At the HSE06+D3 level, CaAgSCl (No. 166) (remark: without LO-TO splitting) shows a highest phonon wavenumber at q = 0 (without LO–TO splitting) of 305 cm^-1.
At the vdW-DF3-opt2 level, ZrAuIn (No. 216) (-2.25% biaxial strain in the (111) plane) shows a calculated min. direct gap of 0.332 eV.
At the DFT (PBEsol) level, Zr4AgGa (No. 97) (-0.8% uniaxial strain along [100]) (remark: without LO-TO splitting) shows a highest phonon wavenumber at q = 0 (without LO–TO splitting) of 266 cm^-1.
According to DFT-LDA, CaLaNi2Si4 (No. 38) has a calculated band gap of 0.00 eV.
According to hybrid DFT (HSE06), Mg2NiO3 (No. 71) (-1% uniaxial strain along [100]) has a lattice parameter a of 2.938 Å, a length of lattice vector b of 4.200 Å, a cell length c of 8.884 Å, a crystal density of 4.706 g cm⁻³, a mean NN distance of 2.083 Å and a shortest center-to-vertex distance in the Mg coordination polyhedron of 2.076 Å.
According to DFT (PBEsol), AgSc2AsSe2 (No. 119) has a B_0 of 56 GPa.
According to DFT (PBEsol), SnHfF6 (No. 225) has a ΔH_f of -3.23 eV per atom.
At the HISS level, SnGe (P3m1) (+0.75% biaxial strain in the (11-20) plane) shows an average volume per atom of 28.1 Å³/atom.
According to hybrid DFT (HSE06), CaPN (No. 11) (on the lattice of CaAsN) has a lowest zone-centre optic mode frequency (negative when imaginary) of 125.5 cm^-1.
At the EAM (force field) level, TaPt (No. 123) (remark: doubtful: it relaxed to a cell whose proportions differ from the given one's by over 8%) shows an average volume per atom of 16.6 Å³/atom.
At the DFT-LDA level, Ni2AgZn (No. 225) (at 16 GPa) shows a DOS within ~0.2 eV of E_F of 0.330 states/eV per atom.
At the hybrid DFT (HSE06) level, Mg2Hg2SSe3 (No. 156) (-2% biaxial strain in the (10-10) plane) shows a calculated band gap of 0.92 eV.